DFT results

- W-site Ga in amorphous WSi₂, mean over sites: RPBE on r2SCAN geometries (remark: not checked against measurements; a learned potential made the glass; sites were chosen for an easy hop of the host's atom) barrier to hop into a neighbouring W vacancy 0.58 eV